crystal  space group  method  net moment [μB/atom]
chalcopyrite silver aluminum diselenide  -  DFT-r2SCAN  0.00
hexagonal molybdenum(IV) telluride  -  rev-vdW-DF2  0.00
SrOsB (strontium osmium boride)  P4/nmm, no. 129  r²SCAN+rVV10  0.00
GaHF2  P4/nmm  HSE06+D3  0.00
Ni-Ga compound NiGa  P6/mmm, no. 191  r²SCAN+rVV10  0.00
antimony sulfide bromide (SbSBr)  Pnma, no. 62  optB86b-vdW  0.00
ThMo2Si2C  P4/mmm, no. 123  DFT-r2SCAN  0.00
KNaAu2H6 (potassium sodium gold hydride)  P4/m, no. 83  DFT-r2SCAN  0.00